Relaxed structures from a DFT study of the gas-phase reaction Hf(CH3)2Cp2 + Si(NH2)4 → Hf(CH3)2(NH2)Cp + Si(NH2)3(cyclo[CHCHCHCHCH]); second reactant: a molecular model of an amino group, surface modeled: silicon nitride

They can include metastable forms and fragments. Learned potentials proposed many of the starting structures.

A free molecule (7 C, 13 H, 1 Hf and 1 N atoms, singlet), relaxed in ωB97X-D3(BJ):
22
pbc="F F F"
Hf 0.086 0.433 0.239
C -1.95 1.125 0.852
H -2.549 1.567 0.037
H -1.845 1.903 1.633
H -2.549 0.308 1.294
C 0.947 -0.2 2.205
H 2.003 -0.518 2.161
H 0.895 0.653 2.909
H 0.373 -1.027 2.661
C -0.589 -1.857 -0.552
H -1.183 -2.468 0.129
C 0.827 -1.816 -0.611
H 1.511 -2.397 0.008
C 1.194 -0.871 -1.604
H 2.213 -0.597 -1.88
C 0.005 -0.33 -2.156
H -0.052 0.434 -2.932
C -1.099 -0.94 -1.505
H -2.151 -0.73 -1.693
N 1.114 2.104 -0.323
H 1.183 2.902 0.299
H 1.616 2.322 -1.171

The products' complex (12 C, 24 H, 1 Hf, 4 N and 1 Si atoms, singlet), relaxed in ωB97X-D3(BJ):
42
pbc="F F F"
Hf 0.623 -1.398 0.907
C -1.669 -1.572 0.783
H -2.119 -1.185 1.721
H -2.07 -0.945 -0.036
H -2.096 -2.577 0.635
C 1.517 -0.303 2.723
H 1.938 0.683 2.445
H 2.305 -0.823 3.292
H 0.702 -0.098 3.45
C -1.834 2.962 -3.421
H -1.909 3.698 -4.225
C -2.936 2.562 -2.548
H -3.956 2.948 -2.609
C -2.487 1.629 -1.668
H -3.077 1.12 -0.903
C -1.025 1.421 -1.884
H -0.709 0.366 -1.953
C -0.72 2.272 -3.07
H 0.267 2.348 -3.529
C 2.391 -3.119 1.45
H 3.395 -2.75 1.656
C 1.883 -3.491 0.184
H 2.432 -3.471 -0.756
C 0.527 -3.859 0.342
H -0.155 -4.159 -0.453
C 0.207 -3.755 1.722
H -0.764 -3.964 2.17
C 1.355 -3.299 2.404
H 1.427 -3.097 3.472
N 1.593 2.341 -0.493
H 2.232 1.585 -0.303
H 2.011 3.103 -1.002
Si -0.096 2.139 -0.396
N -0.788 3.65 -0.044
H -1.671 3.935 -0.433
H -0.301 4.377 0.451
N -0.269 0.904 0.861
H -1.252 0.711 1.026
H 0.107 1.261 1.735
N 1.511 -0.813 -0.879
H 2.11 -1.389 -1.45
H 1.37 0.053 -1.375
